DFT results

a-GaZnO (Ga:Zn = 1:2), O atom (bonded to 2 Ga and 1 Zn; 3.92 Å from the defect) at interstitial H (charge +1; as a hydroxyl; nearest metals Ga at 2.5 Å, Zn at 2.6 Å, Zn at 2.7 Å, Ga at 2.8 Å and Zn at 3.0 Å); DFT-r2SCAN (remark: such values missed their lab check; a learned potential made the glass; includes a lasting rearrangement of the glass; the sign means little, as η is near 1); oxygen-17 quadrupolar coupling C_Q: 4.71 MHz; EFG tensor asymmetry: 0.91
a-GaZnO (Ga:Zn = 1:1), O atom (bonded to 2 Ga and 1 Zn; 3.28 Å from the defect) at an O vacancy holding one H (charge +1; as H on metal; the missing O was bonded to 1 Ga and 3 Zn; nearest metals Zn at 1.7 Å, Zn at 2.0 Å, Ga at 2.1 Å, Zn at 2.9 Å and Ga at 3.4 Å); HSE06 on r²SCAN geometries (remark: such values missed their lab check; a learned potential made the glass; the sign means little, as η is near 1); oxygen-17 quadrupolar coupling C_Q: 4.76 MHz
amorphous In-Ga-Zn oxide (In:Ga:Zn = 3:2:1), O atom (bonded to 3 In and 1 Ga; 3.66 Å from the defect) at an O vacancy (charge +2; the missing O was bonded to 2 In, 1 Ga and 1 Zn; nearest metals In at 2.5 Å, Zn at 2.5 Å, In at 2.6 Å, Ga at 3.1 Å and Ga at 3.1 Å); HSE06 on r²SCAN geometries (remark: such values missed their lab check; a learned potential made the glass); oxygen-17 quadrupolar coupling C_Q: -2.06 MHz
a-InZnO (In:Zn = 1:2), O atom (bonded to 4 Zn; 3.29 Å from the defect) at an O vacancy holding one H (charge -1; as H on metal; the missing O was bonded to 2 In and 2 Zn; nearest metals Zn at 1.9 Å, In at 2.1 Å, In at 2.3 Å, Zn at 2.7 Å and Zn at 3.2 Å); HSE06 on r²SCAN geometries (remark: such values missed their lab check; a learned potential made the glass; it may ionize in a larger cell; metals trap two of the electrons, and in HSE06 such forms are almost never as stable as charge +1); oxygen-17 quadrupolar coupling C_Q: 1.81 MHz
a-InGaO (In:Ga = 2:1), O atom (bonded to 2 In and 1 Ga at 1.86 to 2.11 Å), non-defective cell, melt-quench realization 6; DFT-r2SCAN (remark: such values missed their lab check; a learned potential made the glass); oxygen-17 quadrupolar coupling C_Q: 4.69 MHz; EFG tensor asymmetry: 0.57
a-InZnO (In:Zn = 2:1), O atom (bonded to 2 In and 2 Zn; 2.84 Å from the defect) at an O vacancy holding two H (charge 0; as two H on metals; the missing O was bonded to 1 In and 2 Zn; nearest metals Zn at 2.0 Å, In at 2.1 Å, Zn at 2.3 Å, In at 3.4 Å and In at 3.4 Å); LAK on r²SCAN geometries (remark: such values missed their lab check; a learned potential made the glass); oxygen-17 quadrupolar coupling C_Q: -2.05 MHz
a-GaZnO (Ga:Zn = 5:1), O atom (bonded to 2 Ga and 1 Zn; 2.92 Å from the defect) at interstitial H (charge -1; as H on metal; nearest metals Ga at 1.5 Å, Zn at 2.0 Å, Ga at 3.0 Å, Ga at 3.3 Å and Ga at 3.3 Å); DFT-r2SCAN (remark: such values missed their lab check; a learned potential made the glass; usually not the lowest form at this charge; includes a lasting rearrangement of the glass); oxygen-17 quadrupolar coupling C_Q: -5.64 MHz; EFG tensor asymmetry: 0.85
amorphous In-Zn oxide (In:Zn = 1:1), O atom (bonded to 2 In and 1 Zn; to 2 In and 2 Zn without the defect; 1.78 Å from the defect) at an O vacancy (charge +2; the missing O was bonded to 1 In and 2 Zn; nearest metals Zn at 2.0 Å, In at 2.1 Å, Zn at 2.4 Å, Zn at 3.4 Å and Zn at 3.4 Å); HSE06 on r²SCAN geometries (remark: such values missed their lab check; a learned potential made the glass; includes a lasting rearrangement of the glass); oxygen-17 quadrupolar coupling C_Q: 4.32 MHz
non-crystalline Ga2O3, O atom (bonded to 3 Ga at 1.82 to 1.93 Å) (the lower in coupling of 2 such), non-defective cell, melt-quench realization 8; DFT-r2SCAN (remark: such values missed their lab check; a learned potential made the glass; the sign means little, as η is near 1); oxygen-17 quadrupolar coupling C_Q: -4.12 MHz; EFG tensor asymmetry: 1
a-InGaO (In:Ga = 1:2), O atom (bonded to 3 In and 1 Ga; 2.70 Å from the defect) at interstitial H (charge -1; as H on metal; nearest metals Ga at 1.7 Å, In at 1.9 Å, In at 2.4 Å, Ga at 2.9 Å and Ga at 3.4 Å); LAK on r²SCAN geometries (remark: such values missed their lab check; a learned potential made the glass; usually not the lowest form at this charge); oxygen-17 quadrupolar coupling C_Q: -2.03 MHz
a-InZnO (In:Zn = 5:1), O atom (bonded to 4 In; 3.38 Å from the defect) at an O vacancy (charge +2; the missing O was bonded to 4 In; nearest metals In at 2.3 Å, In at 2.7 Å, In at 2.7 Å, In at 2.8 Å and In at 3.4 Å); LAK on r²SCAN geometries (remark: such values missed their lab check; a learned potential made the glass); oxygen-17 quadrupolar coupling C_Q: 1.71 MHz
a-InGaO (In:Ga = 1:5), O atom (bonded to 3 Ga at 1.84 to 1.89 Å) (the higher in coupling of 2 such), non-defective cell, melt-quench realization 8; DFT-r2SCAN (remark: such values missed their lab check; a learned potential made the glass); oxygen-17 quadrupolar coupling C_Q: 4.76 MHz; EFG tensor asymmetry: 0.37
amorphous In-Ga-Zn-O (In:Ga:Zn = 2:1:3), O atom (bonded to 2 In and 2 Zn; 2.90 Å from the defect) at two interstitial H from a split H2 (charge 0; as one H on metal and a hydroxyl; the metals nearest to either H are Zn at 1.7 Å, Zn at 1.8 Å, Zn at 2.2 Å, In at 2.6 Å and In at 2.8 Å); LAK on r²SCAN geometries (remark: such values missed their lab check; a learned potential made the glass); oxygen-17 quadrupolar coupling C_Q: 1.10 MHz
amorphous In-Ga-Zn-O (In:Ga:Zn = 4:1:1), O atom (bonded to 3 In and 1 Zn; to 3 In without the defect; 2.84 Å from the defect) at an O vacancy with one H 4.1 Å away (charge -1; as H on metal; the missing O was bonded to 3 In and 1 Ga; the metals nearest to the vacant site are In at 1.6 Å, In at 1.7 Å, In at 2.5 Å, In at 3.3 Å and In at 3.4 Å); DFT-r2SCAN (remark: such values missed their lab check; a learned potential made the glass; it may ionize in a larger cell; metals trap two of the electrons, and in HSE06 such forms are almost never as stable as charge +1); oxygen-17 quadrupolar coupling C_Q: -1.96 MHz; EFG tensor asymmetry: 0.49
amorphous In-Ga-Zn-O (In:Ga:Zn = 1:4:1), O atom (bonded to 4 Ga; 2.59 Å from the defect) at an O vacancy holding two H (charge +2; as one H on metal and a hydroxyl; the missing O was bonded to 2 Ga and 1 Zn; nearest metals Ga at 1.8 Å, Ga at 1.9 Å, Zn at 2.6 Å, Ga at 2.9 Å and Ga at 3.7 Å); DFT-r2SCAN (remark: such values missed their lab check; a learned potential made the glass; the sign means little, as η is near 1); oxygen-17 quadrupolar coupling C_Q: 1.31 MHz; EFG tensor asymmetry: 0.97
amorphous Ga-Zn oxide (Ga:Zn = 2:1), O atom (bonded to 3 Ga; 3.64 Å from the defect) (the higher in coupling of 2 such) at interstitial H (charge +1; as a hydroxyl; nearest metals Ga at 2.3 Å, Ga at 2.4 Å, Ga at 2.6 Å, Ga at 3.3 Å and Ga at 3.3 Å); DFT-r2SCAN (remark: such values missed their lab check; a learned potential made the glass); oxygen-17 quadrupolar coupling C_Q: 4.89 MHz; EFG tensor asymmetry: 0.66